A 2D sheet of CaH$_4$CdO$_4$ in P2/m, no. 10 (1 layer) was studied in SevenNet-0+D3(BJ) (machine-learned potential), where its cleavage energy equals 0.4 J m⁻².

Within PBE+D3(BJ), a sheet of SnSSe in P2/m (2 layers) is found to have a cleavage energy of 0.3 J m⁻².

A 2D sheet of gallium(II) sulfide (GaS) in P6$_3$mc, no. 186 (1 layer) was studied in SevenNet-l3i5+D3(BJ) (machine-learned potential), where its cleavage energy equals 0.3 J m⁻².

Within PBE+D3(BJ), a sheet of ZnTiSb2 in R3m (1 layer) is found to have a cleavage energy of 0.6 J m⁻².